First-principles data

According to LC-ωPBE-D3(BJ)/SMD//B3LYP-D4, aqueous W-O scission with H3PO4 as the etching species (WO2(OH)-OWO2OH cluster for WO3) (3 additional explicit H₂O, etchant at 1 mol L⁻¹, path starting with binding of the new group at the metal center) (remark: this method missed its lab check; no saddle was found, so a constrained structure stands in for it; in ωB97M-V/SMD it lies below a neighboring minimum, so is no barrier from that side; includes the metal's uptake of water; the metal may hold too few waters; forms with a further bridge, which can be much lower, were left out) has a ΔG‡ for W-O bond cleavage via TS3 measured from the separated reactants at 25 °C of -2.9 kJ mol⁻¹.
At the DFT (r2SCAN) level, a Zn atom (bonded to 4 O; 2.55 Å from the defect) at interstitial H (charge -1; as H on metal; nearest metals Ga at 1.6 Å, Zn at 1.9 Å, Zn at 2.6 Å, Ga at 2.7 Å and Ga at 3.1 Å) in amorphous In-Ga-Zn oxide (In:Ga:Zn = 1:3:6) (remark: such values missed their lab check; a learned potential made the glass; usually not the lowest form at this charge) shows a ⁶⁷Zn quadrupole coupling constant (C_Q) of -17.8 MHz and a quadrupole asymmetry parameter η of 0.76.
At the HSE06 (partly with r2SCAN force constants) + T-matrix and Boltzmann transport level, C on In's site in bixbyite In2O3 in Ia-3 (C2-symmetric In site, charge +1, C relaxed off the site, like an interstitial beside a vacancy, no free-carrier scattering, 1e20 defects/cm³) (remark: the same calculation in r2SCAN missed its lab check on dopants that give free carriers; the defect's scattering is probably a little low; rough, as an atom is too loosely held to be harmonic) shows an average rate of phonon scattering by defects at 0.5 THz of 0.24 ns⁻¹, an average rate of phonon scattering by defects at 1 THz of 3.9 ns⁻¹, an average rate of phonon scattering by defects at 1.5 THz of 23 ns⁻¹, an average rate of phonon scattering by defects at 2 THz of 89 ns⁻¹, an average rate of phonon scattering by defects at 3 THz of 150 ns⁻¹ and an average rate of phonon scattering by defects at 4 THz of 140 ns⁻¹.
At the hybrid DFT (HSE06) level, an O atom (bonded to 2 Si at 1.60 to 1.61 Å with an angle of 152°; 5.2 Å into the amorphous SiO2 from the interface at the N face (000-1) of GaN) in a stack of SiO2 on the polar planes of GaN (remark: one small model of the interface) shows a q_O (IAO, ground state) of -0.92 e.
At the rev-vdW-DF2 on r2SCAN+rVV10 geometries level, the reaction Y-O + H2O → Y-OH + H-O of one molecule with one Y-O bond in Y2Si2O7 in the amorphous state (at one representative 2.37 Å Y–O bond, attacked Y coordinated by 7 O, leaving O by 1 Si and 2 Y at 87° and 129° to that bond) (remark: not checked against measurements; a learned potential made the glass; other bonds change too; the search is unsure in glasses with a metal) shows an insertion energy of the intact molecule from the gas phase to a site beside the bond in the empty glass of 0.98 eV.
According to rev-vdW-DF2, the band of the O-H stretch of hydrogen-bonded OH bonded to Si (the highest in wavenumber of 3 such; one mode per cell) at the reacting site before the step O-H* + O-SiMe2(NMe2)* → (O)2SiMe2* + HNMe2 (earlier: SiMe2(NMe2)2 binds at O-H and loses NMe2 as HNMe2) on amorphous SiO2 surface model (OH coverage = 4.1 nm⁻²) (A_cell = 1.5 nm²) (remark: such values missed their lab check in r2SCAN+rVV10; one small patch, and a learned potential made the glass) has a harmonic frequency ω of 3504 cm⁻¹.
According to harmonic transition-state theory on rev-vdW-DF2, the loss of one H atom from adsorbed AlH(CH3)2 to the Al/Rh-terminated RhAl(110) surface, leaving Al(CH3)2* and H* (remark: this method missed its lab check on barriers; a bond is so stretched that an adsorbate may be little more than its pieces) has a log10 k_f(200 °C) in s⁻¹ of 12.3, a log10 k_f(300 °C) in s⁻¹ of 12.4 and a log10 k_f(400 °C) in s⁻¹ of 12.4.
At the ωB97M-V//r2SCAN+rVV10 with a CCSD(T) cluster correction level, the reaction C2H4(g) → C2H4* (addition to dangling bonds; one C atom bonds to the bare site) at a bare C atom on 4H-SiC(000-1) that is otherwise covered with H (H* on an C next to the site, 0.98 nm² cell) (remark: r2SCAN+rVV10 missed its lab check on barriers) shows an E_a (relative to the adsorbed state) of 0.18 eV, a saddle-point energy relative to the separated reactants of -0.04 eV, a reverse reaction barrier of 0.87 eV and an effective energy barrier (largest climb from any state to any later state on the path) of 0.18 eV.
According to DFT-PBEsol, a 5-atom Cu cluster on bare Ge(100), with buckled dimers (p(2×2)) (unreacted with the surface) (remark: the same calculation in r2SCAN+rVV10 missed its lab check; may include a change of the surface itself; an atom lies within the surface) has an energy of the heaped or upright form less the flat-lying form of -0.45 eV.
At the HSE06 on r2SCAN geometries level, an In atom (bonded to 6 O; 3.94 Å from the defect) at an O vacancy (charge +2; the missing O was bonded to 1 In, 1 Ga and 2 Zn; nearest metals In at 2.2 Å, Ga at 2.4 Å, Zn at 2.4 Å, Zn at 2.5 Å and In at 3.6 Å) in amorphous InGaZnO4 quenched at 270 K/ps (remark: such values missed their lab check, which had only other elements; a learned potential made the glass) shows a ¹¹⁵In quadrupolar coupling constant C_Q of 272 MHz.
At the LDA on rescaled PBEsol geometries level, the step along [001] on the (110) surface of tantalum (Ta) in Im-3m, no. 229 (no reconstruction, monolayer-high, from the (310) vicinal surface with 4.6 Å wide terraces) (remark: the same calculation in r2SCAN+rVV10 missed its lab check) shows a step formation energy E_step per unit cell along the step of 549 meV and a step line energy of 168.4 meV/Å.
According to DFT (LDA), Ba-alloyed SrTiO3 perovskite with 4 Ba on the Sr sublattice per 8 formula units (one quasi-random cell, (001) film at -2% biaxial strain, space group P42mc) (remark: not checked against measurements; for one orientation of the dopants) has an energy of the strained cell relative to the stress-free cell of 43.0 meV per formula unit and a mean in-plane stress σ_∥ (tension positive) of -6.4 GPa.
According to r2SCAN+rVV10, rock-salt Al0.67Sc0.33N with 12.5% Hf substitution and 4.17% compensating cation vacancies (both per cation site) (relaxed lattice parameters and positions (zero stress), one Al24Sc16Hf6N48 SQS, no configurational averaging) has a mean atomic charge of Al from Bader analysis of 2.52 e, a mean atomic charge of Sc from Bader analysis of 1.89 e, a mean atomic charge of Hf from Bader analysis of 2.38 e and a mean atomic charge of N from Bader analysis of -2.19 e.
At the a collision-limit estimate on ωB97M(2)//PBE0-D3(BJ) level, the gas-phase reaction GeH3(OMe) → GeH2(OMe) + H (remark: not checked against measurements) shows an upper limit of log10 k∞ (k∞ in s⁻¹) at 200 °C of -21.5, an upper limit of log10 k∞ (k∞ in s⁻¹) at 300 °C of -14.7 and an upper limit of log10 k∞ (k∞ in s⁻¹) at 400 °C of -10.0.
At the r2SCAN-D4//ωB97X-D3(BJ) level, the entrance-channel complex of the gas-phase Ni(PF3)3 + HCl → NiHCl(PF3)3 oxidative addition (singlet state) (remark: not checked against measurements) shows a relative enthalpy ΔH at 298 K (isolated reactants taken as zero) of -49.6 kJ mol⁻¹.
At the DLPNO-CCSD(T)/CBS//B3LYP-D4 plus ωB97M-V/SMD solvation with no outer waters and a literature proton hydration energy level, the aqueous equilibrium [Zr(OH)2(H2O)6]²⁺ + Cl⁻ + H⁺ ⇌ [ZrCl(OH)(H2O)6]²⁺ + H2O (remark: not checked against measurements, and ωB97M-V/SMD's mean absolute error on binding constants is 8.1 log units) shows a log K at 25 °C of 7.8.
At the harmonic transition-state theory on RPBE//rev-vdW-DF2 level, the formation of CHCHC* and C* from CCHCHC* on the Si-terminated (021) facet of TiSi2 in the C49 structure (axis convention a < c < b) shows a log10 k_f(200 °C) in s⁻¹ of -1.3, a log10 k_f(300 °C) in s⁻¹ of 1.2, a log10 k_f(400 °C) in s⁻¹ of 3.0 and a log10 of the site-normalized backward rate constant in s⁻¹ at unit coverages, 300 °C of -1.5.
According to r2SCAN+rVV10, lone hafnium atom on a free-standing one-layer 1T-PtSe2 membrane with two Se vacancies, one in each face and as near each other as possible (adsorbed state, relaxed) (remark: the spin state depends on the k-mesh) has a Hirshfeld moment on Hf of 0.08 μB and a total magnetization of 2 μB.
At the LAK on r2SCAN geometries level, an O atom (bonded to 2 In, 1 Ga and 1 Zn; to 1 In and 3 Zn without the defect; 3.54 Å from the defect) at interstitial H (charge -1; as a hydroxyl; nearest metals Ga at 2.3 Å, In at 2.7 Å, In at 2.7 Å, Zn at 3.1 Å and In at 3.2 Å) in amorphous In-Ga-Zn oxide (In:Ga:Zn = 3:1:2) (remark: such values missed their lab check; a learned potential made the glass; metals trap two of the electrons, and in HSE06 such forms are almost never as stable as charge +1; includes a lasting rearrangement of the glass) shows a NQCC C_Q for ¹⁷O of 1.87 MHz.
At the r2SCAN+rVV10 level, the band of the antisymmetric deformation of CH3 bonded to N (mixed with the umbrella of CH3 bonded to N; the higher in wavenumber of 2 such; 2 modes per cell) at the reacting site after the step SiMe3(NMe2) → SiMe3* + NMe2* on HfO2(-111) (monoclinic, clean surface) (A_cell = 1.3 nm²) (remark: such values missed their lab check in r2SCAN+rVV10; the product may have lower forms) shows a harmonic vibrational frequency (intensity-weighted average) of 1526 cm⁻¹ and a harmonic wavenumber after deuteration (H → D) of 1116 cm⁻¹.
According to r2SCAN+rVV10, the 8-formula-unit anatase TiO2 cell containing 1 B_Ti and 1 F_O (minimum-energy configuration among those examined, symmetry P1, at zero applied stress, ideal anatase axes ordered a ≤ b) (remark: not checked against measurements; the cell is polar, so this may be a frozen ferroelectric's response; includes local shifts around the defects) has an ionic polarization calculated from formal charges of 22.2 μC cm⁻².
According to RPBE//r2SCAN+rVV10, the reaction C2H2(g) → C2H2* (addition to dangling bonds; one C atom bonds to each site) at the two atoms of the upper terrace's last dimer (bare Si and bare Si) on stepped Si(001)-(2×1) with rebonded SB steps, H-terminated except at the reaction site (lateral cell area of 4.73 nm²) (remark: r2SCAN+rVV10 missed its lab check on barriers) has an E_a (relative to the adsorbed state) of -0.05 eV, a saddle-point energy relative to the separated reactants of -0.35 eV, a reverse reaction barrier of 2.20 eV and an effective energy barrier (largest climb from any state to any later state on the path) of 0.00 eV.
At the HSE06 on r2SCAN geometries level, a Ga atom (neighbours O at 1.78, 1.85 and 1.90 Å; H at 1.59 Å; nearest metal In at 3.08 Å; 1.59 Å from the defect) at an O vacancy holding one H (charge -1; as H on metal; the missing O was bonded to 2 In and 1 Ga; nearest metals Ga at 1.8 Å, In at 2.2 Å, In at 2.2 Å, Ga at 3.4 Å and In at 3.5 Å) in non-crystalline In–Ga–Zn oxide with [In]:[Ga]:[Zn] = 2:3:1 (remark: such values missed their lab check; a learned potential made the glass; it may ionize in a larger cell; metals trap two of the electrons, and in HSE06 such forms are almost never as stable as charge +1; includes a lasting rearrangement of the glass) shows a C_Q(⁷¹Ga) of -25.4 MHz and a quadrupole asymmetry parameter η of 0.55.
According to r2SCAN ΔSCF on r2SCAN+rVV10 geometries, an O atom (in C2H3O2; bonded to C, and to Zr of the surface; one of 2 alike) of reacted acetic acid (split into C2H3O2 (on Zr) and H (on O)) on bare monoclinic-phase ZrO2 (-111) substrate (areal coverage of 0.75 per square nanometer) (remark: not checked against measurements; other products may be lower) has an O 1s BE shift (reference: O attached to C in AcOH vapor) of -1.07 eV, an initial-state contribution to the O 1s core-level shift relative to O bonded to C in gas-phase AcOH of 0.91 eV and a final-state effect on the O 1s core-electron binding energy shift from O bonded to C in gaseous AcOH of -1.98 eV.
According to r2SCAN-D4//PBE0-D3(BJ), the gas-phase reaction Zn(C2H5)F → Zn(C2H5) + F (remark: not checked against measurements) has a Δ_rH(298 K) of 529.0 kJ mol⁻¹.
According to RPBE ΔSCF on r2SCAN+rVV10 geometries, a Cl atom (bonded to Mo, and to 2 Co of the surface) of intact adsorbed MoO2Cl2 on clean (0001) surface of cobalt (areal coverage of 1.19 per square nanometer) (remark: not checked against measurements; partly dissociated, with a bond stretched by over 18%; at best metastable, as a reacted form is lower) has a Cl 2p3/2 CLS vs. Mo-bonded Cl in gas-phase MoO2Cl2 (WF of the adsorbate-free surface added) of -2.94 eV.
According to B2GP-PLYP-D3(BJ)//ωB97X-D3(BJ), the gas-phase dissociative ionization e⁻ + SiMe2(SMe) → SiMe(SMe) + CH3⁺ + 2 e⁻ (remark: not checked against measurements) has a thermochemical threshold at 0 K of 11.91 eV.
According to rev-vdW-DF2//r2SCAN+rVV10, the reaction Ru(EtCp)2 → C14H17Ru* + H* (by C-H scission; Ru(EtCp)2 = bis(ethylcyclopentadienyl)ruthenium) at a full inhibitor layer of thiophene (bound by thiophene → C4H4S*; 2.5 per nm²) on bare ruthenium(0001) (slab cell with a surface area of 1.57 nm²) (remark: not checked against measurements) has an E_TS − E(separated reactants) of 0.22 eV, an activation energy E_a referenced to the adsorbed state of 1.10 eV, an increase in TS energy caused by the inhibitor, relative to the uninhibited surface, each at its best site of 2.06 eV and a reaction energy from the separated reactants to the adsorbed products of 0.13 eV.
According to DFT (r2SCAN), interstitial H in amorphous In-Ga-Zn oxide (In:Ga:Zn = 1:2:1) (charge 0, with H bonded to Zn at 1.94 Å, and 2.18 Å from the nearest O) (remark: a learned potential made the glass) has a Bader atomic charge of H of -0.06 e.
According to self-consistent HSE06 on r2SCAN+rVV10 geometries, a zero-bias junction of w-AlN(0001) with Hf-terminated HfN(111) on both sides (monodomain ferroelectric 8 cation layers thick, rocksalt-structured HfN strained to be commensurate with it, sharp interfaces) (remark: not checked against measurements; a hybrid is unreliable in the metal) has an out-of-plane electric field E_film (negative if opposed to the polarization P) of 9.9 MV/cm.
At the harmonic transition-state theory on rev-vdW-DF2 level, the reaction Co(iPr-amd)* → Co* + iPr-amd* on Si-terminated CoSi2(111) (iPr-amd: N,N'-diisopropylacetamidinate) (remark: this method missed its lab check on barriers; the saddle has no imaginary mode on a rigid slab) shows a log10 k_f(200 °C) in s⁻¹ of 0.8, a log10 k_f(300 °C) in s⁻¹ of 2.8, a log10 k_f(400 °C) in s⁻¹ of 4.2 and a log10 of the site-normalized backward rate constant in s⁻¹ at unit coverages, 300 °C of 6.5.
At the RPBE//rev-vdW-DF2 level, CH2C(C)CH2* → CH2CC* + CH2* on Al-terminated RuAl(100) (remark: not checked against measurements) shows a reaction energy at infinite separation of the adsorbed species of 1.05 eV.